Calculations on the ligand transfer F* + Zn(C2H5)2 → C2H5* + ZnF(C2H5), which hands C2H5 to a top Al atom (originally bonded to 2 O and 2 F) on fluorine-passivated α-Al₂O₃(0001) with 10.2 fluorine atoms per nm² (cell area 1.37 nm²) with r2SCAN+rVV10 (remark: the starting site has a lower form) yield a Bader charge of the reacting Al atom at the transition state of 2.54 e, a Bader charge of the reacting F atom at the transition state of -0.84 e, a Bader charge of the reacting Zn atom at the transition state of 0.98 e and a Bader charge of the reacting C atom at the transition state of -0.74 e.